When Ga2SeS (P63mc, no. 186) ((0001)-plane biaxial strain: +1.5%) is calculated with revPBE+D3, the hole mass (harmonic mean over directions) is 0.291 m_e, the energy relative to the unstrained cell is 3.533 meV/atom and the mean in-plane stress, positive in tension is 1.664 GPa.
When InScY6N8 (R-3m, no. 166) is calculated with r²SCAN, the hole mass (harmonic mean over directions) is 0.701 m_e.
We ran GGA-PBE on an ultrathin sheet of In2ClBr (strained +1% along both in-plane axes) and found that its hole mass (harmonic mean over directions) is 0.439 m_e, its energy relative to the unstrained cell is -0.025 meV/atom and its mean in-plane stress, positive in tension is 0.187 N/m.
We ran GGA-PBE on Ba4Zn2AsPBi2 (Cm) (+1.5% biaxial strain in the (001) plane) (remark: doubtful) and found that its hole mass (harmonic mean over directions) is 0.257 m_e.
When Li8Te3O (Pm-3m) is calculated with RPBE, the hole mass (harmonic mean over directions) is 0.676 m_e.
We ran GGA-PBE on CaBaF2Cl2 (R-3m, no. 166) (under 2 GPa pressure) and found that its hole mass (harmonic mean over directions) is 3.663 m_e.
When In2Sc2YN5 (Imm2, no. 44) ((001)-plane biaxial strain: -2%) is calculated with DFT-LDA, the hole mass (harmonic mean over directions) is 0.349 m_e, the energy relative to the unstrained cell is 12.96 meV/atom and the mean in-plane stress, positive in tension is -8.799 GPa.
We ran PBE+U on SrAl2HfO6 (P4/mmm) and found that its hole mass (harmonic mean over directions) is 0.824 m_e.
When MgO (Fm-3m, no. 225) (under 1.5 GPa pressure) is calculated with TPSS, the hole mass (harmonic mean over directions) is 0.876 m_e.
When In3AlP2As2 (Cm) (+2% biaxial strain in the (001) plane, other dimensions held) is calculated with GGA-PBEsol, the hole mass (harmonic mean over directions) is 0.080 m_e, the energy relative to the unstrained cell is 9.063 meV/atom and the mean in-plane stress, positive in tension is 2.767 GPa.
When ZnTiO3 (C2/m) (on the lattice of ZnSnO3) is calculated with PBE+D3(BJ) (remark: doubtful), the hole mass (harmonic mean over directions) is 1.593 m_e.
When Cd4HgS5 (R3m, no. 160) is calculated with GGA-PBEsol, the hole mass (harmonic mean over directions) is 0.222 m_e, the shear modulus (Hill average) is 17.11 GPa, the Young's modulus (Hill average) is 46.97 GPa, the elastic constant C11 is 86.27 GPa and the elastic constant C12 is 53.29 GPa.